LAK run on Mg2Cd2SSeTe2 in Pmm2, orthorhombic (remark: doubtful: it includes the strain energy of another functional's geometry) finished: mixing energy relative to Cd4SSeTe2 and Mg4SSeTe2 in the Pmm2 structure = -0.075 meV atom⁻¹